DFT results

| formula | symmetry | theory | computed energy gap [eV] |
|---|---|---|---|
| calcium-ferrite-type CaGa2O4 | Pnma | DFT (r2SCAN) | 4.0 |